First-principles data

r2SCAN+rVV10 gives Rb$_{7}$H$_{5}$Cl (space group Cmcm, #63) a shortest Rb–H bond length of 2.84 Å and a shortest Rb–Cl bond length of 3.31 Å.
r2SCAN gives Y3Co7Cu2 (space group R-3m) a mean atomic volume of 15 Å³/atom.
r2SCAN gives La$_{5}$Au$_{4}$In (space group P4/mmm, #123) an average atomic basin volume of lanthanum from Bader analysis of 23.4 Å³, an average atomic basin volume of gold from Bader analysis of 31.0 Å³ and an average atomic basin volume of indium from Bader analysis of 35.0 Å³.
r2SCAN gives Y5Rh4Zn (space group P4/mmm) an E$_{f}$ of -0.8 eV/atom.
r2SCAN predicts that ScHfZr$_{2}$N (space group P4/mmm, #123) has an interband ε$_{2}$ at 3 eV of 18 and an interband ε$_{2}$ at 5 eV of 6.0.
r2SCAN+U gives Ca$_{2}$CoSbO$_{6}$ (space group P2$_{1}$/m, #11) an E$_{f}$ of -2.3 eV/atom.
r2SCAN with spin–orbit coupling gives Ba$_{3}$In$_{2}$O$_{4}$S$_{2}$ (space group I4/mmm, #139) a valence-band spin splitting of 0.00 meV, a spin-splitting parameter α of the valence band of 0.00 eV Å, a CB spin splitting of 0.00 meV and a spin-splitting coefficient α for conduction electrons of 0.00 eV Å.
r2SCAN gives Ca$_{3}$LaIn$_{2}$ (space group Pmc2$_{1}$, #26) a CIELAB lightness L* of 79, an a* of 0.00, a color parameter b* of 6 and a CIE 1976 a,b chroma of 6.
r2SCAN+U+rVV10 predicts that Bi$_{2}$MnBr$_{8}$ (space group C2/m, #12) has a convex hull distance ΔE$_{hull}$ of 27 meV/atom, a calculated density of 5.59 g/cm3 and a ΔE$_{f}$ with SOC of -0.840 eV/atom.
r2SCAN predicts that La$_{2}$MgAu$_{3}$Al$_{4}$ (space group P$\bar{4}$m2, #115) has an unscreened Drude ħω_p of 4.60 eV, a smallest principal value of unscreened ħω_p of 3.67 eV, an energy of the lowest plasmon mode of 12.88 eV, an absorptance averaged over the solar spectrum in the opaque limit of 42 %, a visible light transmission (VLT) through a 10 nm film of 27 % and a width of the energy range where the principal components of Re ε differ in sign of 0.00 eV.
r2SCAN gives Sr2GdO4 (space group Pbam) a V$_{zz}$(Sr) of -5.58 ×10²¹ V/m², a (V$_{xx}$ − V$_{yy}$)/V$_{zz}$ at the Sr site of 0.02, a Sr quadrupolar coupling constant C$_{Q}$ (absolute value) of 41.2 MHz, a highest nuclear quadrupole resonance frequency of strontium of 6.86 MHz, a V$_{zz}$(Gd) of 15.6 ×10²¹ V/m² and a (V$_{xx}$ − V$_{yy}$)/V$_{zz}$ at the Gd site of 0.78.
r2SCAN predicts that La$_{3}$Zn$_{22}$ (space group I4$_{1}$/amd, #141) has a per-atom electron population of the occupied La(5d) states of 3.3, a centre of gravity of the occupied La 5d states with respect to the Fermi energy of -2.04 eV, a per-atom electron population of the occupied La(4f) states of 0.2, a centre of gravity of the occupied La 4f states with respect to the Fermi energy of -1.53 eV, a per-atom electron population of the occupied Zn(3d) states of 10 and a centre of gravity of the occupied Zn 3d states with respect to the Fermi energy of -7.58 eV.
r2SCAN+rVV10 gives Sn$_{3}$As$_{2}$S$_{6}$ (space group P$\bar{3}$, #147) a per-atom electron population of the occupied Sn(5s) states of 1.9, a DOS-weighted average of E − E$_{VBM}$ over occupied Sn 5s states of -6.45 eV, a per-atom electron population of the occupied Sn(5p) states of 1.6, a per-atom electron population of the occupied As(4s) states of 1.7, a DOS-weighted average of E − E$_{VBM}$ over occupied As 4s states of -12.17 eV and a per-atom electron population of the occupied As(4p) states of 2.8.
r2SCAN predicts that ordered K$_{0.5}$Li$_{0.5}$FeP (space group P4mm, #99) has an average atomic basin volume of potassium from Bader analysis of 23.0 Å³, an average atomic basin volume of lithium from Bader analysis of 4.4 Å³, an average atomic basin volume of iron from Bader analysis of 12.2 Å³ and an average atomic basin volume of phosphorus from Bader analysis of 31.2 Å³.
r2SCAN+rVV10 predicts that Br₂Cs₂I₄Th (space group C2/m) has a Th quadrupolar coupling constant C$_{Q}$ (absolute value) of 1297 MHz, a highest nuclear quadrupole resonance frequency of thorium of 389 MHz, a V$_{zz}$(I) of 10.8 ×10²¹ V/m², a (V$_{xx}$ − V$_{yy}$)/V$_{zz}$ at the I site of 0.58, an I quadrupolar coupling constant C$_{Q}$ (absolute value) of 180 MHz and a highest nuclear quadrupole resonance frequency of iodine of 51.0 MHz.
HSE06 predicts that AgIn$_{2}$F$_{7}$ (space group R$\bar{3}$m, #166) has a calculated minimum direct band gap of 2.72 eV, a calculated fundamental gap including spin–orbit effects of 2.60 eV and a calculated smallest direct gap including spin–orbit coupling (SOC) of 2.60 eV.
r2SCAN gives Fe$_{2}$CoNi$_{8}$ (space group C2/m, #12) an average atomic basin volume of iron from Bader analysis of 10.1 Å³, an average atomic basin volume of cobalt from Bader analysis of 10.7 Å³ and an average atomic basin volume of nickel from Bader analysis of 10.9 Å³.
r2SCAN+rVV10 gives CsRb$_{2}$AlS$_{3}$ (space group C2/m, #12) a CBM effective mass of 0.36 mₑ.
r2SCAN+rVV10 gives IrIn4S2 (space group C2/m) an elastic tensor component C$_{11}$ of 53.4 GPa, an elastic tensor component C$_{12}$ of 23.8 GPa, an elastic tensor component C$_{13}$ of 35.6 GPa, an elastic tensor component C$_{22}$ of 70.2 GPa, an elastic tensor component C$_{23}$ of 35.7 GPa and an elastic tensor component C$_{33}$ of 154 GPa.
r2SCAN predicts that CsRbK$_{2}$V$_{2}$O$_{7}$ (space group C2/m, #12) has a per-atom electron population of the occupied Cs(5p) states of 5.9, a DOS-weighted average of E − E$_{VBM}$ over occupied Cs 5p states of -6.38 eV, a per-atom electron population of the occupied Rb(4p) states of 6.0, a DOS-weighted average of E − E$_{VBM}$ over occupied Rb 4p states of -8.77 eV, a per-atom electron population of the occupied K(3p) states of 6.0 and a DOS-weighted average of E − E$_{VBM}$ over occupied K 3p states of -12.01 eV.
r2SCAN predicts that Ni$_{2}$FeGa (space group P4/mmm, #123) has a mean atomic volume of 12 Å³/atom.
r2SCAN gives PrAsS (space group Pnma, #62) an elastic tensor component C$_{11}$ of 147 GPa, an elastic tensor component C$_{12}$ of 39.2 GPa, an elastic tensor component C$_{13}$ of 43.7 GPa, an elastic tensor component C$_{22}$ of 166 GPa, an elastic tensor component C$_{23}$ of 51.8 GPa and an elastic tensor component C$_{33}$ of 143 GPa.
r2SCAN+rVV10 predicts that Rb$_{2}$SrCdBr$_{6}$ (space group P2$_{1}$/c, #14) has an electron m* at 7° relative to the a axis of 0.52 mₑ and an effective mass of electrons in the plane perpendicular to that direction of 0.45 mₑ.
r2SCAN gives Nb$_{3}$Zn$_{2}$N (space group P4$_{1}$32, #213) a reflectance at 450 nm of 52 %, a reflectance at 550 nm of 54 %, a reflectance at 633 nm of 57 % and a reflectance at 650 nm of 56 %.